Calculated properties

formula & symmetry & theory & remark & ΔE_mix vs. R3̄m PdCoO₂ and R3̄m PdCuO₂ [meV per atom] \\
\hline
rhombohedral Cu₃CoPd₄O₈ & R3̄m, no. 166 & DFT (r2SCAN) & doubtful: the reference from which the result counts may be unsound & -26.04 \\